Task: estimate the ωB97M-V//ωB97X-D3(BJ) result for the gas-phase protolysis MoH(NH2)Cp2 + NH3 → Mo(NH2)2Cp2 + H2 (remark: this method missed its lab check on activation energies).
Answer: enthalpy of the singlet transition state relative to the separated reactants at 298 K 185.7 kJ/mol

Task: estimate the ωB97M-V//ωB97X-D3(BJ) result for the gas-phase reaction Ta(NH2)3Cl2 + NH3 → Ta(NH2)4Cl + HCl (remark: this method missed its lab check on activation energies; the saddle lies below the separated products).
Answer: enthalpy of the singlet transition state relative to the separated reactants at 298 K 41.9 kJ/mol

Q: What does PBE0-D3(BJ)//ωB97X-D3(BJ) give for the gas-phase ligand exchange Cp2WH2 + BCl3 → Cp2W(H)Cl + BHCl2 (remark: not checked against measurements)?
A: The enthalpy of the singlet transition state relative to the separated reactants at 298 K is 41.9 kJ/mol.

Q: What does CCSD(T)//ωB97X-D3(BJ) give for gas-phase protolytic ligand exchange between ScBr3 and CH3C(O)OH forming Sc(CH3C(O)O)Br2 and HBr (remark: the same calculation in ωB97M-V missed its lab check on activation energies; the saddle lies below the separated products; its basis overbinds saddles with such heavy atoms, so the barrier is probably too low)?
A: The enthalpy of the singlet transition state relative to the separated reactants at 298 K is -83.0 kJ/mol.

Q: What does ωB97M-V//ωB97X-D3(BJ) give for the gas-phase reaction RuCl4 + N2H4 → Ru(NH2NH)Cl3 + HCl (remark: this method missed its lab check on activation energies; the saddle lies below the separated products; a ground state's spin is unsure; spin-contaminated)?
A: The enthalpy of the singlet transition state relative to the separated reactants at 298 K is -68.2 kJ/mol.

Task: estimate the PBE0-D3(BJ)//ωB97X-D3(BJ) result for the bimolecular gas-phase addition step HF + WO2Cl2 → WO(OH)Cl2F (remark: not checked against measurements; part of the path wasn't followed, so the barrier may be higher).
Answer: enthalpy of the singlet transition state relative to the separated reactants at 298 K 23.5 kJ/mol

Q: What does CCSD(T)//ωB97X-D3(BJ) give for the gas-phase reaction WCl5 + SiH3OH → W(OSiH3)Cl4 + HCl (second reactant: a molecular model of a lone silanol, in its smallest model; surface modeled: silica) (remark: not checked against measurements; strong spin-orbit coupling is left out; its basis overbinds saddles with such heavy atoms, so the barrier is probably too low)?
A: The enthalpy of activation at 298 K (doublet pathway, from separated reactants) is -8.8 kJ/mol.

Task: estimate the PBE0-D3(BJ)//ωB97X-D3(BJ) result for the gas-phase ligand exchange Ir(hfac)(CO)2 + SiH2Cl2 → IrCl(CO)2 + SiH2ClOC(CF3)(CHC(CF3)(O)) (hfac: hexafluoroacetylacetonate) (remark: not checked against measurements; the saddle lies below the separated products).
Answer: enthalpy of the singlet transition state relative to the separated reactants at 298 K 95.0 kJ/mol

Task: estimate the CCSD(T)//ωB97X-D3(BJ) result for the gas-phase protolysis TaF4I + HI → TaF3I2 + HF (remark: the same calculation in ωB97M-V missed its lab check on activation energies; the saddle lies below the separated products; its basis overbinds saddles with such heavy atoms, so the barrier is probably too low).
Answer: enthalpy of the singlet transition state relative to the separated reactants at 298 K 31.9 kJ/mol

Task: estimate the r2SCAN-D4//ωB97X-D3(BJ) result for the gas-phase ligand-exchange reaction Mo(CH2CHCH2)4 + SiH2Cl2 → Mo(CH2CHCH2)3Cl + SiH2ClCH2CHCH2 (remark: not checked against measurements; part of the path wasn't followed, so the barrier may be higher).
Answer: enthalpy of the singlet transition state relative to the separated reactants at 298 K 113.5 kJ/mol

Q: What does PW6B95-D3(BJ)//ωB97X-D3(BJ) (ωB97X-V for some structures) give for the gas-phase abstraction RuCl2(CO)3 + CH3 → RuCl(CO)3 + CH3Cl (remark: the same calculation in ωB97M-V missed its lab check on activation energies)?
A: The enthalpy of activation at 298 K (doublet pathway, from separated reactants) is 9.1 kJ/mol.

Q: What does PBE0-D3(BJ)//ωB97X-D3(BJ) give for the gas-phase silylation Ni(EtCp)2 + SiH4 → Ni(EtCp)(SiH3) + EtCpH (EtCpH: 1-ethylcyclopentadiene) (remark: not checked against measurements)?
A: The transition-state enthalpy relative to the separated reactants at 298 K for the triplet pathway is 136.0 kJ/mol.

Task: estimate the PBE0-D3(BJ)//ωB97X-D3(BJ) result for the gas-phase reaction HfF4 + HBr → HfBrF3 + HF (remark: the same calculation in ωB97M-V missed its lab check on activation energies; the saddle lies below the separated products).
Answer: enthalpy of the singlet transition state relative to the separated reactants at 298 K 6.6 kJ/mol

Task: estimate the ωB97M-V//ωB97X-D3(BJ) result for the gas-phase ligand-exchange reaction MoF5 + SiCl4 → MoClF4 + SiCl3F (remark: not checked against measurements).
Answer: enthalpy of activation at 298 K (doublet pathway, from separated reactants) 28.1 kJ/mol

Task: estimate the PBE0-D3(BJ)//ωB97X-D3(BJ) result for gas-phase Ir(EtCp)(CO)_2 + OH ⟶ Ir(cyclo[C(CH2CH2)CHCHCHCH])(CO)2 + H2O (remark: the same calculation in ωB97M-V missed its lab check on activation energies).
Answer: enthalpy of activation at 298 K (doublet pathway, from separated reactants) -23.0 kJ/mol

Task: estimate the ωB97M-V//ωB97X-D3(BJ) result for the gas-phase abstraction Al(CH3CH(CH3)O)(CH3)2 + O → Al(CH3CH(CH3)O)(CH2)(CH3) + OH (remark: this method missed its lab check on activation energies; the saddle lies below the separated products).
Answer: transition-state enthalpy relative to the separated reactants at 298 K for the triplet pathway -104.6 kJ/mol